Formula & Symmetry & System & Theory & Remark & Result \\
\hline
CH4N2O & P21212 & at 1 GPa & PBEsol+D3(BJ) & - & direction-averaged hole mass m$_h$ (harmonic mean) 2.918 mₑ \\
Ba$_2$Bi$_2$O$_5$ & P2$_1$/c & - & r2SCAN+D4 & - & direction-averaged hole mass m$_h$ (harmonic mean) 1.462 mₑ \\
LaLuO$_3$ & P3m1 & +1.6% (11$\bar{2}$0) biaxial strain, out-of-plane dimension fixed & mBJ & - & direction-averaged hole mass m$_h$ (harmonic mean) 1.681 mₑ \\
CdGa$_2$S$_2$Se$_2$ & P1 & - & DFT-r2SCAN & - & direction-averaged hole mass m$_h$ (harmonic mean) 0.776 mₑ; Hill shear modulus 21.97 GPa; Young's modulus (Voigt–Reuss–Hill average) 55.85 GPa; ν$_H$ 0.271; v$_L$ (polycrystal) 3.905 km/s \\
BaO$_8$V$_2$Zr & P$\bar{3}$m1 & - & TASK & doubtful & direction-averaged hole mass m$_h$ (harmonic mean) 2.197 mₑ \\
high-temperature La$_2$O$_6$W & - & -0.75% biaxial strain parallel to (001) & DFT-r2SCAN & - & direction-averaged hole mass m$_h$ (harmonic mean) 2.639 mₑ; energy relative to the unstrained structure 1.144 meV atom⁻¹; mean in-plane stress σ$_∥$ (positive = tensile) -1.609 GPa \\
KAlSTe & I212121 & on the lattice of AgAlSTe & DFT-PBEsol & - & direction-averaged hole mass m$_h$ (harmonic mean) 1.104 mₑ \\
Li$_2$NaO$_6$Rh$_3$ & R$\bar{3}$ & - & DFT-PBEsol & - & direction-averaged hole mass m$_h$ (harmonic mean) 2.437 mₑ; Hill shear modulus 41.82 GPa; Young's modulus (Voigt–Reuss–Hill average) 112.3 GPa; c$_{11}$ 240.9 GPa; c$_{12}$ 85.17 GPa \\